Computed values

1. Hf1 Rh1 Si1 (Pnma, no. 62), neutral rhodium vacancy, simulation box of 24 atoms: HSE03 density of states within about 0.4 eV of the Fermi level 0.516 states/eV per atom
2. In5 N1 P3 Sb1 (Cm, no. 8): MGGAC density of states within about 0.4 eV of the Fermi level 0.070 states/eV per atom
3. Pt2 S1 Se3 Te4 Ti2 (P1, no. 1): r²SCAN+rVV10 density of states within about 0.4 eV of the Fermi level 0.230 states/eV per atom, energy of mixing from TiPtSe2Te2 and TiPtS2Te2 in the Cm structure -4.503 meV/atom
4. Au4 Si1 (C222_1, no. 20), germanium incorporated on the silicon sublattice, 1 out of 6: PBEsol density of states within about 0.4 eV of the Fermi level 0.167 states/eV per atom
5. Mo1 N1 (P6_3/mmc, no. 194), iron incorporated on the molybdenum sublattice (site 2 of 2), 1 out of 16: PBEsol+SOC density of states within about 0.4 eV of the Fermi level 0.423 states/eV per atom, net spin moment of the cell 3.539 μB, largest spin moment on one atom 2.899 μB, largest orbital moment on one atom, in size 0.042 μB
6. C4 Nb3 Ta1 (Pm-3m, no. 221), tungsten incorporated on the tantalum sublattice, 1 out of 4: WC density of states within about 0.4 eV of the Fermi level 0.352 states/eV per atom
7. La2Ir4Sn3Ge (P-4m2), neutral Sn vacancy (4-fold site), 30-atom cell: vdW-DF-cx density of states within about 0.4 eV of the Fermi level 0.546 states/eV per atom
8. Si1 Zr2 (I4/mcm, no. 140), niobium incorporated on the silicon sublattice, 1 out of 8: r²SCAN density of states within about 0.4 eV of the Fermi level 0.682 states/eV per atom
9. Cr1 Pd1 Pt2 (P4/mmm, no. 123), neutral chromium vacancy, simulation box of 32 atoms: HISS density of states within about 0.4 eV of the Fermi level 0.534 states/eV per atom, spin polarisation near the Fermi level 37.28 %, net spin moment of the cell 17.57 μB, largest spin moment on one atom 3.727 μB
10. NbMo (Pm-3m), Hf substituting for Nb, 6.25% Hf: r²SCAN density of states within about 0.4 eV of the Fermi level 0.717 states/eV per atom
11. Ag1 Au1 La1 Pd1 (R3m, no. 160), neutral gold vacancy, simulation box of 32 atoms: r²SCAN density of states within about 0.4 eV of the Fermi level 0.401 states/eV per atom
12. Cu3 Zr5 (P4/mmm, no. 123), neutral copper vacancy (12-fold site), simulation box of 32 atoms: PBEsol (remark: doubtful: the cells may differ in a second way, such as a distortion that only some of them made, so their differences needn't come from the stated change) density of states within about 0.4 eV of the Fermi level 0.872 states/eV per atom